- SnSSe (Se-Sn-S from the bottom) on HfSe2 bilayer with both layers on AbC sites, stacking sequence read from the bottom up, capital letters denote anions, lattice-matched by strain: rev-vdW-DF2 with spin-orbit coupling (remark: not checked against measurements) theoretical energy gap 0.19 eV
- Mg-doped monoclinic Hf0.25Zr0.75O2 (P21/c) with Mg on 3.12% of cation sites and charge-compensating vacancies on 1.56% of O sites, 0 GPa, Zr24Hf7MgO63 quasirandom supercell, single configuration: HSE06 (remark: not checked against measurements) theoretical energy gap (counting any defect levels) 5.36 eV
- antipolar Pbca phase of Hf0.5Zr0.5O2 with K substituted on 6.25% of the cation sites and 4.69% of the O sites vacant for charge compensation, 0 GPa, Hf15Zr15K2O61 quasirandom supercell, single configuration: r2SCAN (remark: not checked against measurements) theoretical energy gap (counting any defect levels) 4.10 eV
- t-Hf0.25Zr0.75O2:Ca (P42/nmc) with 6.25% Ca on the cation sublattice and 3.12% charge-compensating V_O on the O sublattice, 0 GPa, Zr23Hf7Ca2O62 quasirandom supercell, single configuration: HSE06 (remark: not checked against measurements; the tetragonal cell is distorted, and is tetragonal only on average) theoretical energy gap (counting any defect levels) 5.61 eV
- coherent periodic TiO2/SnO2 multilayer in the anatase structure with (001)-oriented layers, fully relaxed I-4m2 cell, repeat of 5 + 1 cation layers: LDA (remark: not checked against measurements) theoretical energy gap 2.05 eV
- AlN in the sodium chloride structure with Mg occupying 12.5% of the cation positions and 4.17% of the N positions left vacant to balance the charge, 0 GPa, Al42Mg6N46 quasirandom supercell, single configuration: HSE06 on r2SCAN+rVV10 geometries (remark: this method missed its lab check) theoretical energy gap (counting any defect levels) 1.99 eV
- K/Ta co-doped perovskite CaTiO3 (1 K_Ca + 1 Ta_Ti per 8 f.u.), stress-free P1 structure, one SQS configuration: HSE06 on r2SCAN+rVV10 geometries (remark: not checked against measurements) theoretical energy gap 3.88 eV
- wurtzite GaN with Be on 16.7% of the cation sites and Ge on 16.7% of the cation sites, stress-free, one quasi-random Ga32Be8Ge8N48 cell, lowest unconstrained path found for polarization reversal in 48 formula units: HSE06 on r2SCAN+rVV10 geometries theoretical energy gap (at the transition state) 3.12 eV
- Hf0.5Zr0.5O2:Lu (Pca2₁, 6.25% cation-site substitution, 1.56% of O sites vacant for charge balance), (001) film biaxially strained by +2%, one Hf15Zr15Lu2O63 SQS, P reversal in 32 f.u., lowest path found, path unconstrained: HSE06 on r2SCAN+rVV10 geometries theoretical energy gap (at the transition state) 5.10 eV
- magnesium and tantalum co-doped HfO2, monoclinic P21/c polymorph, 3.12% and 6.25% of cation sites respectively, 0 GPa, Hf29Ta2MgO64 quasirandom supercell, single configuration: HSE06 (remark: not checked against measurements) theoretical energy gap (counting any defect levels) 5.22 eV
- GaN, layered hexagonal, buckling suppressed by constraint, cation-site dopants Mg (25%) and W (8.33%), 0 GPa, Ga32Mg12W4N48 quasirandom supercell, single configuration: r2SCAN+rVV10 (remark: the same calculation in HSE06 missed its lab check) theoretical energy gap (counting any defect levels) 0.32 eV
- ZrO2:Er (Pca2₁, 6.25% cation-site substitution, 1.56% of O sites vacant for charge balance), ε = -2% (biaxial), (001) film, Zr30Er2O63 SQS supercell, uniform P reversal, oxygen moving across the cation planes via a Pbcm structure: HSE06 on r2SCAN+rVV10 geometries (remark: 4f levels left out) theoretical energy gap (at the transition state) 4.43 eV
- Hf0.25Zr0.75O2:Ga (Pca2₁, 6.25% cation-site substitution, 1.56% of O sites vacant for charge balance), 0 GPa, Zr23Hf7Ga2O63 quasirandom supercell, single configuration: LDA (remark: not checked against measurements) theoretical energy gap (counting any defect levels) 3.59 eV
- zinc blende GaN with Nd on 25% of the cation sites, stress-free, one quasi-random Ga36Nd12N48 cell: r2SCAN (remark: the same calculation in HSE06 missed its lab check; 4f levels left out) theoretical energy gap (counting any defect levels) 1.75 eV
- polar orthorhombic (Pca21) ZrO2 with Lu on 6.25% of the cation sites and compensating vacancies on 1.56% of the O sites, (111) film at -2% biaxial strain, one quasi-random Zr30Lu2O63 cell, uniform polarization reversal with oxygen crossing the cation planes, through Pbcm: HSE06 on r2SCAN+rVV10 geometries theoretical energy gap (at the transition state) 4.52 eV
- Sr/Si co-doped zinc-blende GaN (4.17% Sr and 4.17% Si, as fractions of cation sites), 0 GPa, Ga44Sr2Si2N48 quasirandom supercell, single configuration: LDA (remark: the same calculation in HSE06 missed its lab check) theoretical energy gap (counting any defect levels) 1.18 eV
- B1-phase AlN with Li occupying 4.17% and P occupying 4.17% of cation sites, 0 GPa, Al44Li2P2N48 quasirandom supercell, single configuration: HSE06 on r2SCAN+rVV10 geometries (remark: this method missed its lab check) theoretical energy gap (counting any defect levels) 3.88 eV
- strontium and tungsten co-doped ZrO2, antipolar orthorhombic phase (Pbca), at 3.12% and 3.12% of cation sites, respectively, 0 GPa, Zr30SrWO64 quasirandom supercell, single configuration: HSE06 on r2SCAN+rVV10 geometries (remark: not checked against measurements) theoretical energy gap (counting any defect levels) 3.91 eV
- monolayer boron phosphide on a polar monolayer of α-In2Se3-type Ga2Se3, 2×2 on √3×√3 cells, rotated by 30°, the polar layer strained to fit, the polar layer's dipole towards boron phosphide, which lies on its fourfold side: optB86b-vdW (remark: not checked against measurements) theoretical energy gap 0.29 eV